1. amorphous phase of InGaZnO₄ (3 K/ps quench), Zn atom (bonded to 4 O at 1.92 to 2.02 Å), quenched structure 1, no defects: r²SCAN with semicore states (remark: such values missed their lab check; a learned potential made the glass) ⁶⁷Zn quadrupole coupling constant (C_Q) 14.2 MHz